Simulation summary

alpha-GeTe in R3m was studied in rVV10, where its elastic stiffness coefficient c33 equals 38.0 GPa, its elastic stiffness coefficient c44 equals 22.8 GPa and its elastic stiffness coefficient c66 equals 30.8 GPa.